Calculated properties

Mn₅O₈Y₂ (space group I4/mmm, no. 139) | a learned potential, which relaxed it where DFT didn't | MLFF-relaxed volume 12.24 A^3/atom | formation energy from geometry optimization with a machine learning interatomic potential alone -2.563 eV/atom | MLIP hull distance at the MLIP-optimized geometry 127 meV per atom
As₂IrPaTh₂ (space group P4/nmm, no. 129) | the learned potential PET-MAD, at its own relaxed structure and not DFT's | MLFF-relaxed volume 25.38 A^3/atom | formation energy from geometry optimization with a machine learning interatomic potential alone -1.343 eV/atom | MLIP hull distance at the MLIP-optimized geometry 153 meV per atom